According to ωB97X-D3(BJ), the NbBr5·(CH3)2NNH2 adduct preceding gas-phase protolysis to Nb(CH3N(CH3)NH)Br4 and HBr (singlet) has a Nb-Br distance (bond that the reaction breaks) of 2.48 Å, a Nb-Br Mayer bond order (bond that the reaction breaks) of 1.14, a H-N distance (bond that the reaction breaks) of 1.02 Å, a H-N Mayer bond order (bond that the reaction breaks) of 0.94, a Nb-N distance (bond that the reaction forms) of 2.37 Å and a Nb-N Mayer bond order (bond that the reaction forms) of 0.42.